With optPBE-vdW, we obtain for Mg₂Ag₂Ga₂Se₃S₃ (P1, triclinic) a volume of 24.5 Å³/atom.